First-principles data

compound & symmetry & case & method & remark & total energy per atom referenced to zero strain [meV per atom] \\
\hline
TaInS2 & P-6m2, no. 187 & +2.4% axial strain along [0001] at fixed cross-section & PBEsol & doubtful & 5.032 \\